DFT results

formula, system, method, remark, result
gas-phase reaction SiF3(NHtBu) → SiF3(NH2) + Me2C=CH2, -, ωB97M-V//PBE0-D3(BJ), not checked against measurements, "one-step enthalpic barrier at 298 K 279.3 kJ mol⁻¹; one-step free-energy barrier, ΔG‡, at T = 298 K and p = 1 bar 277 kJ mol⁻¹; one-step free-energy barrier, ΔG‡, at T = 500 K and p = 1 bar 275 kJ mol⁻¹; one-step free-energy barrier, ΔG‡, at T = 700 K and p = 1 bar 274 kJ mol⁻¹"
gas-phase silylation Cu(Me-amd) + SiH4 → Cu(SiH3) + HMe-amd, "HMe-amd: N,N'-dimethylacetamidine, Me-amd: N,N'-dimethylacetamidinate", CCSD(T)//ωB97X-D3(BJ), "not checked against measurements; the saddle lies below the separated products; its basis overbinds saddles with such heavy atoms, so the barrier is probably too low", activation enthalpy ΔH‡ at 298 K for the singlet pathway from isolated reactants -19.9 kJ mol⁻¹
gas-phase reaction MoBr4 + NH3 → MoBr3(NH2) + HBr, -, PBE0-D3(BJ), not checked against measurements; the barrier from the reactants' complex may be much higher, "single-step enthalpy barrier at 298 K from separated reactants 60.6 kJ mol⁻¹; single-step activation entropy from isolated reactants at T = 298 K, p = 1 bar -131 J/(mol K)"
gas-phase abstraction Ni(dmap)2 + OH → Ni(CH3N(CH3)CH2CH(CH2)O)(dmap) + H2O, dmap: 1-dimethylamino-2-propoxide, PBE0-D3(BJ)//ωB97X-D3(BJ), the same calculation in ωB97M-V missed its lab check on activation energies, enthalpic barrier at 298 K from infinitely separated reactants along the doublet reaction path -33.9 kJ mol⁻¹
the gas-phase ligand exchange WOCl4 + SiH(CH3)3 → WH(O)Cl3 + SiCl(CH3)3, -, r2SCAN-D4//ωB97X-D3(BJ), not checked against measurements, activation enthalpy ΔH‡ at 298 K for the singlet pathway from isolated reactants 54.0 kJ mol⁻¹
gas-phase reaction W(OMe)6 + H2O → W(OH)(OMe)5 + MeOH, -, r2SCAN-D4//PBE0-D3(BJ), not checked against measurements; the barrier from the reactants' complex may be much higher, single-step enthalpy barrier at 298 K from separated reactants 47.1 kJ mol⁻¹
the gas-phase reaction Be(OiPr)2 → BeH(OiPr) + Me2CO, -, PBE0-D3(BJ), not checked against measurements; the saddle lies below the separated products, "one-step enthalpic barrier at 298 K 159.2 kJ mol⁻¹; single-step entropy of activation, ΔS‡, at 298 K and 1 bar -6 J/(mol K)"
the gas-phase reaction Hf(CH3)2Cp2 + cyclo[NHSiH2NHSiH2] → Hf(cyclo[NSiH2NHSiH2])(CH3)2Cp + CpH, second reactant: a molecular model of a silazane ring of two Si; surface modeled: silicon nitride, PW6B95-D3(BJ)//ωB97X-D3(BJ), not checked against measurements; a structure keeps a stray imaginary mode, activation enthalpy ΔH‡ at 298 K for the singlet pathway from isolated reactants 123.0 kJ mol⁻¹